First-principles data

polar orthorhombic (Pca21) HfO2 with Fe on 18.8% of the cation sites and compensating vacancies on 4.69% of the O sites (stress-free, one quasi-random Hf26Fe6O61 cell) was studied in r2SCAN+rVV10, where its average QTAIM atomic charge of Fe equals 1.86 e, its average QTAIM atomic charge of Hf equals 2.72 e and its average QTAIM atomic charge of O equals -1.34 e.